Crystal; Symmetry; Functional; Mean electron velocity over the first 50 nm of travel (E = 100 kV/cm) [10⁷ cm/s]; Electron drift velocity under an applied field of 100 kV/cm [10⁷ cm/s]
Y2MgTe4; Fd-3m; ensemble Monte Carlo (on r²SCAN's valleys corrected by HSE06); 1.27; 1.06
Ga2Ag2TeSe3; C2, #5; ensemble Monte Carlo (on r²SCAN's valleys corrected by HSE06); 4.17; 0.56